First-principles data

| Crystal | Space group | System | Functional | Remark | Maximum site-projected spin moment [μB] |
|---|---|---|---|---|---|
| YNiO3 | Pnma | (001) surface, 5.1 Å film | r2SCAN meta-GGA | - | 0.835 |
| Ba2CrMnO14P4 | P1, #1 | - | N12 | - | 4.475 |
| CdCrIO6(11-20) | P312, #149 | film thickness 5.1 Å | r2SCAN+rVV10 | not the ground state | 0.835 |
| manganese gallate(110) | C2/m, #12 | film thickness 5.7 Å | HSE06 hybrid DFT | not the ground state | 4.286 |